| Formula | Space group | System | Theory | Remark | Surface energy per unit area [J/m^2] |
|---|---|---|---|---|---|
| CaY2Cu | P4/mmm, no. 123 | (110) surface, 12.4 Å thick | DFT-LDA | doubtful: it includes the strain energy of another functional's geometry | 0.89 |
| TiV2NiSi2 | R-3m, no. 166 | (11-20) surface, 7.4 Å thick | r2SCAN+rVV10 | doubtful: it includes the strain energy of another functional's geometry | 1.79 |
| PdGeBi | C2/m, no. 12 | (100) surface, 17.5 Å thick | DFT-LDA | doubtful: it includes the strain energy of another functional's geometry | 0.73 |
| In2HfSiO7 | Cm, no. 8 | (010) surface, 4.4 Å thick | HISS | doubtful: it includes the strain energy of another functional's geometry | 1.29 |
| Ga2SSeTe | Cm, no. 8 | (010) surface, 5.8 Å thick | HSE06 hybrid DFT | - | 0.30 |
| ZrTiAs2Te2 | Imm2 | (100) surface, 5.4 Å film | r2SCAN meta-GGA | doubtful: it includes the strain energy of another functional's geometry | 0.85 |
| Ti3GaN | P4/mbm, no. 127 | (100) surface, 8.5 Å thick | PET-OMat-S (machine-learned potential) | - | 1.91 |
| ZnSeF | C2, no. 5 | (100) surface, 17.0 Å thick | SevenNet-l3i5 (machine-learned potential) | - | 0.24 |